First-principles data

| compound | space group | case | method | result |
|---|---|---|---|---|
| AgAlAsCl7 | P63mc | - | HSE06 hybrid DFT | computed band gap 3.99 eV |
| K3Bi5O12 (potassium bismuth oxide) | I4mm | - | r2SCAN meta-GGA | density 7.31 g/cm³; cohesive energy 3.67 eV atom⁻¹; density of states at the Fermi energy 0.084 per eV per atom |
| SrBeSi2N4 | P-62c | - | the RPA on formation and cohesion (on PBEsol's orbitals) | formation energy E_f at the RPA level -1.33 eV atom⁻¹; RPA cohesive energy 5.41 eV atom⁻¹ |
| Ag2BaSiS4 | I-42m | - | r2SCAN meta-GGA | density 4.58 g/cm³; formation energy ΔE_cp relative to the most competing phases -29 meV/atom; cohesive energy 4.10 eV atom⁻¹ |
| Na-Ba-Bi compound NaBaBi | P-62m | - | HSEsol | total magnetic moment per atom 0.00 μB per atom |
| Na5NiO2(CO3) | Pmm2 | - | r2SCAN meta-GGA | mean atomic volume 14.7 Å³ per atom |
| NbNiTe2 (niobium nickel telluride) | Pmna | - | r2SCAN+rVV10 | formation energy from the elements -0.49 eV atom⁻¹ |
| SrLaCrRuO6 | P21 | - | r2SCAN meta-GGA | formation energy from the elements -2.61 eV atom⁻¹ |
| ZrBeC | P63/mmc | - | r2SCAN meta-GGA | mean atomic volume 10.4 Å³ per atom |
| Cs2HgO2 (cesium mercury oxide) | I4/mmm | - | r2SCAN+rVV10 | bulk modulus B 28 GPa |
| Zr3Pd3Ga2Te | P3m1 | - | r2SCAN meta-GGA | total magnetic moment per atom 0.00 μB per atom |
| BaMnCl4 (barium manganese chloride) | Cmc21 | - | r2SCAN+U+rVV10 | site magnetic moment (max.) 4.42 μB; saturation magnetic polarisation J_s 0.00 T; E(lowest non-FM order) − E(FM) -24 meV per magnetic atom |
| PI4Br | R3m | - | r2SCAN+D4 | total magnetic moment per atom 0.00 μB per atom |
| Ti-Ta-Ru-Rh compound Ti2TaRu2Rh | P-3m1 | non-spin-polarized | DFT (PBE) | formation energy from the elements -0.58 eV atom⁻¹ |
| RbKV2H6 (rubidium potassium vanadium hydride) | P-6m2 | - | r2SCAN+rVV10 | mean atomic volume 14.9 Å³ per atom |
| FeCrO3 (iron chromium oxide) | R-3 | - | r2SCAN meta-GGA | mean atomic volume 9.8 Å³ per atom |